compound & system & method & remark & result \\
\hline
Ge(110), with one H on each top Ge atom & etch step (*Ge)(*GeH)2Ge(OH) + H2O(g) + NH3(g) → (*Ge)(*GeH)Ge(OH)2 + *GeH2 + NH3(g) (H2O breaking the Ge-Ge chain bond, with NH3 as the proton's relay), 1.36 nm² cell & transition-state theory on r²SCAN+rVV10 & this method missed its lab check on barriers & log10 of the rate constant of crossing the barrier in s⁻¹ (from the adsorbed state, 25 °C) -19.2; log10 of the rate constant of crossing the barrier in s⁻¹ (from the adsorbed state, 250 °C) -6.1; log10 of the rate constant of crossing the barrier in s⁻¹ (from the adsorbed state, 600 °C) 1.0 \\
amorphous SiO2 with 4.1 OH per nm² & etch step (*O)2SiF(OH) + HCl(g) → (*O)2SiClF + H2O(g) (HCl replacing OH), at a site where one Si atom starts bonded to F at 1.59, O at 1.59, O at 1.61, O at 1.63 Å, 1.45 nm² cell & transition-state theory on HSE06-D3(BJ)//r²SCAN+rVV10 & r2SCAN+rVV10 missed its lab check on barriers; one patch of a glass that a learned potential made; one site of one small amorphous model; the reference surface relaxed to a lower form; the surface is metastable, as it has a lower form & log10 of the rate constant of crossing the barrier in s⁻¹ (from the adsorbed state, 25 °C) -4.3; log10 of the rate constant of crossing the barrier in s⁻¹ (from the adsorbed state, 250 °C) 2.7; log10 of the rate constant of crossing the barrier in s⁻¹ (from the adsorbed state, 600 °C) 6.4 \\
unpassivated Co(0001) surface & reaction F* + H* → HF (ligand's removal by adsorbed hydrogen; following HF → F* + H*), in-plane supercell area 0.84 nm² & transition-state theory on rev-vdW-DF2//r²SCAN+rVV10 & not checked against measurements & log10 of the rate constant of crossing the barrier in s⁻¹ (100 °C) -1.7; log10 of the rate constant of crossing the barrier in s⁻¹ (200 °C) 1.7; log10 of the rate constant of crossing the barrier in s⁻¹ (300 °C) 3.9; log10 of the rate constant of crossing the barrier in s⁻¹ (400 °C) 5.5 \\
hydroxylated monoclinic HfO2(-111) with 2.3 terminal and 2.3 bridging OH/nm² & reaction Ni(CO)4 → Ni(CO)3* + CO (neutral ligand's displacement), in-plane supercell area 1.31 nm² & transition-state theory on HSE06-D3(BJ)//r²SCAN+rVV10 & not checked against measurements & log10 of the rate constant of crossing the barrier in s⁻¹ (from the adsorbed state, 300 °C) 3.7; log10 of the rate constant of crossing the barrier in s⁻¹ (from the adsorbed state, 400 °C) 5.1 \\
(0001)-oriented β-Si3N4 covered by NH2 and NH species at respective areal densities of 6.0 and 6.0 per nm² & etch step (*N)2(*NH)HfF + HF(g) + H2O(g) → (*N)2HfF2···*NH2 + H2O(g) (HF adding across the Hf-N back bond (to *NH), with H2O as the proton's relay; Hf in place of the reacting Si atom; the site also has a dative bond to *NH), A_cell = 1.50 nm² & transition-state theory on HSE06-D3(BJ)//r²SCAN+rVV10 with a ωB97M-V cluster correction & r2SCAN+rVV10 missed its lab check on barriers & log10 of the rate constant of crossing the barrier in s⁻¹ (from the adsorbed state, 25 °C) 1.2; log10 of the rate constant of crossing the barrier in s⁻¹ (from the adsorbed state, 250 °C) 6.4; log10 of the rate constant of crossing the barrier in s⁻¹ (from the adsorbed state, 600 °C) 9.1 \\
(100) surface of Si0.5Ge0.5 whose dimers each carry OH on silicon and H on germanium, on alternate sides of the row & etch step (*Ge)2(*GeH)Si(OH) + HF(g) + H2O(g) → (*Ge)2SiF(OH) + *GeH2 + H2O(g) (HF breaking the Si-Ge dimer bond, with H2O as the proton's relay), Si site, starting coordination 1 O (1.66 Å) + 3 Ge (2.39, 2.39, 2.46 Å), rupture of the 2.46 Å bond, lateral cell area 1.22 nm² & transition-state theory on r²SCAN+rVV10 & this method missed its lab check on barriers; one random arrangement of the alloy & log10 of the rate constant of crossing the barrier in s⁻¹ (from the adsorbed state, 25 °C) -3.0; log10 of the rate constant of crossing the barrier in s⁻¹ (from the adsorbed state, 250 °C) 2.7; log10 of the rate constant of crossing the barrier in s⁻¹ (from the adsorbed state, 600 °C) 5.6 \\
Si(100)-2×1 surface with one OH and one H per dimer and all OH groups aligned on one side of the row & reaction O-H* + O-SiH2(NEt2)* → (O)2SiH2* + HNEt2 (later ligand exchange; following O-H* + SiH2(NEt2)2 → O-SiH2(NEt2)* + HNEt2; the grafted Si is bonded to one O of the surface), A_cell = 1.18 nm² & transition-state theory on r²SCAN+rVV10 & this method missed its lab check on barriers; may be largely strain & log10 of the rate constant of crossing the barrier in s⁻¹ (100 °C) 1.2; log10 of the rate constant of crossing the barrier in s⁻¹ (200 °C) 3.5; log10 of the rate constant of crossing the barrier in s⁻¹ (300 °C) 5.1; log10 of the rate constant of crossing the barrier in s⁻¹ (400 °C) 6.2 \\
hydroxylated rutile SnO2(110), with 4.7 terminal OH and 4.7 bridging OH per nm² & reaction O-H* + O-Sn(OMe)3* → (O)2Sn(OMe)2* + MeOH (later ligand exchange; following O-H* + Sn(OMe)4 → O-Sn(OMe)3* + MeOH; the grafted Sn is bonded to one O and one OH of the surface), 1.29 nm² cell & transition-state theory on ωB97M-V//r²SCAN+rVV10 & r2SCAN+rVV10 missed its lab check on barriers; a lower path may exist; sensitive to the slab's thickness; the products lie above the transition state; the starting surface has a lower form & log10 of the rate constant of crossing the barrier in s⁻¹ (100 °C) 5.7; log10 of the rate constant of crossing the barrier in s⁻¹ (200 °C) 7.2; log10 of the rate constant of crossing the barrier in s⁻¹ (300 °C) 8.1; log10 of the rate constant of crossing the barrier in s⁻¹ (400 °C) 8.8 \\